Within vdW-DF2, La3Rh2CuIn3 in P-62m is found to have a D(E) averaged from about 0.2 eV below to about 0.2 eV above E_F of 0.733 states/eV per atom.